Computed values

formula, space group, case, method, effective mass of electrons [m0]
ZnH12TeO9, R3, at 3 GPa, TPSS, 1.71